ReVB$_{2}$ [Amm2] was studied in DFT (PBEsol) (remark: without LO-TO splitting), where its ω$_{max}$(Γ) equals 748 cm⁻¹.
B2 CoFe [Pm-3m] (+2.4% biaxial strain in the (110) plane) was studied in MACE-MPA-0 (machine-learned potential) (remark: without LO-TO splitting), where its ω$_{max}$(Γ) equals 228 cm⁻¹.
Within DFT (PBEsol), CsBiS$_{2}$ [R$\bar{3}$m] (remark: without LO-TO splitting) is found to have an ω$_{max}$(Γ) of 248 cm⁻¹.
WPd$_{2}$ [Immm] was studied in EAM (force field) (remark: without LO-TO splitting), where its ω$_{max}$(Γ) equals 166 cm⁻¹.
Ag2Cu2InSn [I4mm] (on the lattice of Pd2Cu2InSn) was studied in HSE06 hybrid DFT (remark: without LO-TO splitting), where its ω$_{max}$(Γ) equals 216 cm⁻¹.
Within r2SCAN meta-GGA, Sr$_{2}$MgO$_{2}$ClBr [I4mm] (remark: without LO-TO splitting) is found to have an ω$_{max}$(Γ) of 532 cm⁻¹.
Within PET-OMat-S (machine-learned potential), LaZn$_{3}$Si [I4mm] (remark: without LO-TO splitting) is found to have an ω$_{max}$(Γ) of 303 cm⁻¹.
Within r2SCAN meta-GGA, Zr$_{3}$Co [Cmcm] (remark: without LO-TO splitting) is found to have an ω$_{max}$(Γ) of 217 cm⁻¹.
BeIn$_{2}$SnAs$_{2}$P$_{2}$ [C2] (at p = 3 GPa) was studied in HSE06 hybrid DFT (remark: without LO-TO splitting), where its ω$_{max}$(Γ) equals 572 cm⁻¹.
ScSbO4 [Cmmm] (+0.8% uniaxial strain along [010]) was studied in DFT (PBEsol) (remark: without LO-TO splitting), where its ω$_{max}$(Γ) equals 752 cm⁻¹.
Na$_{2}$Pb$_{2}$S$_{3}$ [C2/m] was studied in HSE06 hybrid DFT (remark: without LO-TO splitting), where its ω$_{max}$(Γ) equals 258 cm⁻¹.
FePtSi$_{2}$ [P4/mmm] was studied in MACE-MPA-0 (machine-learned potential) (remark: without LO-TO splitting), where its ω$_{max}$(Γ) equals 254 cm⁻¹.
Ti$_{6}$InBi [P$\bar{6}$m2] was studied in HSE06 hybrid DFT (remark: without LO-TO splitting), where its ω$_{max}$(Γ) equals 275 cm⁻¹.
Within r2SCAN meta-GGA, Pd$_{5}$Sn$_{7}$ [I4mm] (-4.5% axial strain in the [100] direction) (remark: without LO-TO splitting) is found to have an ω$_{max}$(Γ) of 205 cm⁻¹.
Within HSE06 hybrid DFT, TiNbMoSi [P4mm] (remark: without LO-TO splitting) is found to have an ω$_{max}$(Γ) of 314 cm⁻¹.
FeCu4S4 [I-42m] (+3% uniaxial strain along [001]) was studied in MACE-MPA-0 (machine-learned potential) (remark: without LO-TO splitting), where its ω$_{max}$(Γ) equals 329 cm⁻¹.
CsSrBiBr$_{6}$ [P312] was studied in CAM-B3LYP (remark: without LO-TO splitting), where its ω$_{max}$(Γ) equals 156 cm⁻¹.
Within GFN1-xTB (tight binding), ordered InP$_{0.5}$As$_{0.25}$Sb$_{0.25}$ [P3m1] (at p = 1 GPa) (remark: without LO-TO splitting) is found to have an ω$_{max}$(Γ) of 345 cm⁻¹.
SnGe$_{5}$ [Imm2] (+1.5% biaxial strain parallel to (010)) was studied in DFT-LDA (remark: without LO-TO splitting), where its ω$_{max}$(Γ) equals 278 cm⁻¹.
Within r2SCAN meta-GGA, ordered In$_{0.6}$Al$_{0.4}$P$_{0.4}$Sb$_{0.6}$ [R3m] (in the Ga$_{3}$Al$_{2}$P$_{2}$Sb$_{3}$ lattice) (remark: without LO-TO splitting) is found to have an ω$_{max}$(Γ) of 460 cm⁻¹.
hexagonal zirconium(II) oxide (uniaxial ε_[1$\bar{1}$00] = +1.6%, ε$_{⊥}$ = 0) was studied in PET-MAD-S 1.6 (machine-learned potential) (remark: without LO-TO splitting), where its ω$_{max}$(Γ) equals 539 cm⁻¹.
In4Al3As2Sb5 [R3m] (+1% uniaxial strain along [0001]) was studied in r2SCAN meta-GGA (remark: without LO-TO splitting), where its ω$_{max}$(Γ) equals 345 cm⁻¹.
Ba$_{4}$CoCuO$_{6}$ [C2/m] was studied in r2SCAN meta-GGA (remark: without LO-TO splitting), where its ω$_{max}$(Γ) equals 612 cm⁻¹.
ordered Na$_{0.5}$K$_{0.5}$In$_{0.5}$Ga$_{0.5}$F$_{3}$ [F$\bar{4}$3m] was studied in PET-OMat-S+D3(BJ) (machine-learned potential) (remark: without LO-TO splitting), where its ω$_{max}$(Γ) equals 512 cm⁻¹.
Within MACE-MPA-0 (machine-learned potential), ordered Sn$_{0.4}$Si$_{0.1}$Ge$_{0.5}$ [Imm2] (-3% biaxial strain parallel to (010)) (remark: without LO-TO splitting) is found to have an ω$_{max}$(Γ) of 292 cm⁻¹.
ordered PbHg$_{0.5}$Zn$_{0.5}$Te$_{2}$ [Pmm2] was studied in HSE06 hybrid DFT (remark: without LO-TO splitting), where its ω$_{max}$(Γ) equals 148 cm⁻¹.
Within PET-OMAD-S (machine-learned potential), HfSe [P$\bar{6}$m2] (remark: without LO-TO splitting) is found to have an ω$_{max}$(Γ) of 225 cm⁻¹.
HfRhNiCu [Pmmm] (+1.6% biaxial strain in the (001) plane) was studied in DFT (PBEsol) (remark: without LO-TO splitting), where its ω$_{max}$(Γ) equals 241 cm⁻¹.
Pb$_{2}$MgSnSe$_{4}$ [P2/m] (+0.75% axial strain in the [010] direction) was studied in CHGNet 0.3.0 (machine-learned potential) (remark: without LO-TO splitting), where its ω$_{max}$(Γ) equals 129 cm⁻¹.
TaRuIrAl [Pmmm] was studied in HSEsol (remark: without LO-TO splitting), where its ω$_{max}$(Γ) equals 326 cm⁻¹.
Within r2SCAN meta-GGA, InB$_{4}$N$_{5}$ [Imm2] (at p = 4.5 GPa) (remark: without LO-TO splitting) is found to have an ω$_{max}$(Γ) of 1146 cm⁻¹.
CsCl-type NiMn (+3% axial strain in the [111] direction) was studied in r2SCAN meta-GGA (remark: without LO-TO splitting), where its ω$_{max}$(Γ) equals 263 cm⁻¹.